Computed values

Formula, Case, Functional, Remark, Binding energy (positive if bound) relative to interstitial H 5.5 Å into the ZnO (Fermi level at the VBM of ZnO) [eV], Binding energy (positive if bound) relative to interstitial H 5.5 Å into the ZnO (Fermi level at mid-gap of ZnO) [eV], Binding energy (positive if bound) relative to interstitial H 5.5 Å into the ZnO (Fermi level at the CBM of ZnO) [eV]
Si on Zn's site with added H near the interface of amorphous Al2O3 on ZnO(11-20), at a depth of 2.4 Å in the ZnO from interface 1, r2SCAN meta-GGA, one site in one model; not checked against measurements, 0.04, 0.04, 0.04